DFT results

According to r²SCAN, Ta<sub>3</sub>Ti<sub>2</sub>C<sub>5</sub> (space group C2/m, monoclinic) (+1.5% uniaxial strain along [010], other dimensions held) has an average nearest-neighbor distance of 2.186 Å, a shortest Ta–X distance (X in the first shell) of 2.190 Å and a longest Ta–X distance (X = first-shell neighbor) of 2.245 Å. According to GGA-PBEsol, AlNi (space group R-3m, rhombohedral) (on the lattice of AlCu) has an average nearest-neighbor distance of 2.581 Å and an average distance from the Ni site to its 12 nearest neighbors of 2.666 Å.